DFT results

| Compound | Symmetry | System | Functional | Remark | Result |
|---|---|---|---|---|---|
| Sc<sub>2</sub>NiIn | P4/mmm | - | MS0 | - | density of states within about 0.2 eV of the Fermi energy 0.561 states/eV per atom; mean carrier speed at the Fermi energy 4.763 10⁵ m/s |
| Mg<sub>2</sub>La<sub>3</sub>In<sub>4</sub> (001) surface | C2/m | film 17.2 angstroms in thickness | DFT-LDA | - | density of states within about 0.2 eV of the Fermi energy 0.694 states/eV per atom |
| NbTi<sub>2</sub>C<sub>3</sub> | P-3m1 | - | DFT-LDA | - | density of states within about 0.2 eV of the Fermi energy 0.283 states/eV per atom |
| AuAg<sub>5</sub>Zn<sub>6</sub> (010) surface | Cmmm | film 19.7 angstroms in thickness | r²SCAN | - | density of states within about 0.2 eV of the Fermi energy 0.257 states/eV per atom |
| ScPt<sub>2</sub>Si (010) surface | Cmcm | film 14.6 angstroms in thickness | r2SCAN-L | - | density of states within about 0.2 eV of the Fermi energy 0.296 states/eV per atom |
| GeSi<sub>3</sub>C (11-20) surface | R-3m | film 3.6 angstroms in thickness | GGA-PBEsol | doubtful | density of states within about 0.2 eV of the Fermi energy 0.516 states/eV per atom |
| CaLa<sub>2</sub>Ni<sub>2</sub> (100) surface | Cmmm | film 8.3 angstroms in thickness | MS-PBEl | - | density of states within about 0.2 eV of the Fermi energy 0.958 states/eV per atom |
| CoPt<sub>3</sub> (100) surface | I4/mmm | film 3.8 angstroms in thickness | WC | - | density of states within about 0.2 eV of the Fermi energy 1.736 states/eV per atom; spin polarization near the Fermi level -56.74 %; largest local spin magnetic moment μ<sub>spin</sub> 2.183 Bohr magnetons |
| CeSF (100) surface | P4/nmm | film 13.6 angstroms in thickness | GGA-PBEsol | - | density of states within about 0.2 eV of the Fermi energy 2.355 states/eV per atom; spin polarization near the Fermi level 96.31 %; largest local spin magnetic moment μ<sub>spin</sub> 0.845 Bohr magnetons |
| VPdAu | I4mm | (110) surface, 3.9 Å film | GGA-PBEsol | - | density of states within about 0.2 eV of the Fermi energy 1.077 states/eV per atom; spin polarization near the Fermi level 6.19 % |
| Cu<sub>2</sub>Zn<sub>3</sub> (100) surface | Fdd2 | film 8.7 angstroms in thickness | optB88-vdW | - | density of states within about 0.2 eV of the Fermi energy 0.315 states/eV per atom |
| ZrTaSnSe<sub>6</sub> | Cm | two-dimensional crystal, 1-layer slab | rVV10 | - | density of states within about 0.2 eV of the Fermi energy 0.301 states/eV per atom |
| Zr2Al3 | - | (110) film, about 9 Å thick ({210} on the underlying cubic axes), with Sn for the outermost Al | GGA-PBEsol | - | density of states within about 0.2 eV of the Fermi energy 0.781 states/eV per atom |
| BaAuGe | - | (11-20)-cut slab, approximately 9 Å thick, indexed in the ordered unit cell, with Ca on the outermost Ba sites | r²SCAN | - | density of states within about 0.2 eV of the Fermi energy 0.825 states/eV per atom |
| WPd<sub>5</sub>Cu<sub>4</sub> (110) surface | P4/mmm | film 7.9 angstroms in thickness | SOGGA | - | density of states within about 0.2 eV of the Fermi energy 0.788 states/eV per atom |
| UB<sub>12</sub> (001) surface | Fm-3m | film 3.7 angstroms in thickness | HSE | - | density of states within about 0.2 eV of the Fermi energy 0.227 states/eV per atom |
| BaIn<sub>2</sub>Ga (010) surface | Amm2 | film 7.6 angstroms in thickness | r²SCAN | - | density of states within about 0.2 eV of the Fermi energy 0.593 states/eV per atom |
| Nb<sub>3</sub>WMo<sub>2</sub> | - | (010)-cut slab, thickness ≈ 8 Å, indexed as {100} in the underlying tetragonal cell, Re substituted for the outermost Mo | GGA-PBEsol | - | density of states within about 0.2 eV of the Fermi energy 1.091 states/eV per atom |
| SnAu | - | (110)-cut slab, t ≈ 15 Å, outermost Sn atoms replaced with Al | GGA-PBEsol | - | density of states within about 0.2 eV of the Fermi energy 0.462 states/eV per atom |
| HfZrCSb (11-20) surface | P-3m1 | film 5.1 angstroms in thickness | HSE | - | density of states within about 0.2 eV of the Fermi energy 0.352 states/eV per atom |
| Y<sub>6</sub>Bi<sub>3</sub>TeSe<sub>2</sub> (010) surface | C2/m | film 12.8 angstroms in thickness | r2SCAN+SOC | - | density of states within about 0.2 eV of the Fermi energy 0.507 states/eV per atom |
| Mn2Al | I4/mmm | (101) surface, 10.5 Å film | GGA-PBEsol | doubtful | density of states within about 0.2 eV of the Fermi energy 1.245 states/eV per atom |
| ZrCuSn (010) surface | Pnma | film 8.6 angstroms in thickness | HSE | - | density of states within about 0.2 eV of the Fermi energy 0.378 states/eV per atom |
| ScHf2Zr3N6 | C2/m | (010) surface, 14.4 Å film | GGA-PBEsol | - | density of states within about 0.2 eV of the Fermi energy 0.364 states/eV per atom |